Computed values

r2SCAN+rVV10 predicts that a film of orthorhombic Cr3C2(001) on β-SiB3(100) (remark: this method failed a lab check: work of separation) has a work of separation of 3.78 J/m².
r2SCAN+rVV10 predicts that a film of η′-Cu6Sn5(100) on fcc Au(110) has a work of separation of 2.28 J/m², a shortest distance across of 2.57 Å and a contact potential of -0.474 eV.
r2SCAN+rVV10 predicts that a film of hexagonal MoTe2(0001) on cubic BeSe(110), fit 2 has a work of separation of 0.224 J/m², a shortest distance across of 3.67 Å and an interface dipole of 0.0490 eV.
r2SCAN+rVV10 predicts that P3121 AlPO4(0001) on P63/mmc MoTe2(0001) has a work of separation of 0.389 J/m², a shortest distance across of 2.83 Å and an interface dipole of 0.908 eV.
r2SCAN+rVV10 predicts that a film of β-TeO3(01-12) on TiSi2-type RuAl2(101) has a work of separation of 6.22 J/m², a shortest distance across of 1.76 Å and an interface dipole of 3.05 eV.
r2SCAN+rVV10 predicts that Fd-3m ZrMo2(111) on R-3m Sb2Te2Se(0001) (remark: this method failed a lab check: work of separation) has a work of separation of 2.81 J/m².
r2SCAN+rVV10 gives a film of orthorhombic Sr2PdO3(001) on rhombohedral BaTiO3(11-20) a work of separation of 0.755 J/m², a shortest distance across of 2.42 Å and an interface dipole of -1.00 eV.
r2SCAN+rVV10 predicts that C2/c Y2SiO5(10-1) on P4/n SrBr2(100) has a work of separation of 1.11 J/m², a shortest distance across of 2.41 Å and an interface dipole of -1.21 eV.
r2SCAN+rVV10 predicts that a film of fcc Pt(100) on cubic YP(100) has a work of separation of 3.32 J/m², a shortest distance across of 2.55 Å and a contact potential of 1.74 eV.
r2SCAN+rVV10 gives P42/nmc HfO2(101) on P63/mmc MoS2(0001) a work of separation of 0.360 J/m², a shortest distance across of 2.92 Å and an interface dipole of 0.0316 eV.
r2SCAN+rVV10 predicts that R-3m PtCoO2(01-12) on Fm-3m Cu(100), fit 4 has a work of separation of 2.47 J/m², a shortest distance across of 1.92 Å and a contact potential of 0.440 eV.
r2SCAN+rVV10 predicts that a film of D8m V5Si3(100) on α-W(110) has a work of separation of 5.04 J/m², a shortest distance across of 2.39 Å and a contact potential of -1.19 eV.
r2SCAN+rVV10 predicts that a film of A15 Cr3Si(100) on rhombohedral Ni3Se2(01-12) has a work of separation of 2.97 J/m², a shortest distance across of 2.25 Å and a contact potential of -0.729 eV.
r2SCAN+rVV10 gives Ir(001)/Ti-terminated PbTiO3(100) (remark: this method failed a lab check: a work of adhesion's change between two substrates) a work of separation of 1.84 J/m², a work of adhesion (at most twice the metal's surface energy) of 1.84 J/m² and a contact angle of 119 degrees.
r2SCAN+rVV10 gives a film of orthorhombic BaTiO3(010) on loellingite FeAs2(101) a work of separation of 0.973 J/m², a shortest distance across of 1.91 Å and an interface dipole of -1.30 eV.
r2SCAN+rVV10 predicts that a film of orthorhombic CaH2(001) on cubic CsBr(110) has a work of separation of 0.698 J/m², a shortest distance across of 2.89 Å and an interface dipole of 0.843 eV.
r2SCAN+rVV10 gives a film of cubic BaO(100) on rhombohedral MgAl2Se4(0001) a work of separation of 0.262 J/m², a shortest distance across of 3.59 Å and an interface dipole of -0.226 eV.
r2SCAN+rVV10 gives a film of rhombohedral ScBO3(10-11) on monoclinic ScNbO4(010) a work of separation of 1.35 J/m², a shortest distance across of 2.00 Å and an interface dipole of -0.267 eV.
r2SCAN+rVV10 gives Cu(001)/La2SiO5(100) (remark: this method failed a lab check: a work of adhesion's change between two substrates) a work of separation of 1.13 J/m², a work of adhesion (at most twice the metal's surface energy) of 1.13 J/m² and a contact angle of 116 degrees.
r2SCAN+rVV10 predicts that P63/mmc Ti2AlN(0001) on Fdd2 Ba3P4(010) (remark: this method failed a lab check: work of separation) has a work of separation of 2.75 J/m².
r2SCAN+rVV10 gives a film of fcc Pb(111) on cubic NdB6(111) a work of separation of 0.919 J/m², a shortest distance across of 2.70 Å and a contact potential of -0.203 eV.
r2SCAN+rVV10 gives La(111) on CaF2(111) (fluorite structure) (remark: this method failed a lab check: a work of adhesion's change between two substrates) a work of separation of 0.670 J/m², a work of adhesion (at most twice the metal's surface energy) of 0.672 J/m² and a contact angle of 102 degrees.
r2SCAN+rVV10 gives P-4m2 CdZnTe2(001) [zincblende (100)] on Fd-3m ZnRh2O4(100) a work of separation of 1.78 J/m², a shortest distance across of 1.88 Å and an interface dipole of -0.882 eV.
r2SCAN+rVV10 gives C2/m SrBi2O4(100) on P63/mmc BN(0001) a work of separation of 0.309 J/m², a shortest distance across of 3.41 Å and an interface dipole of 0.136 eV.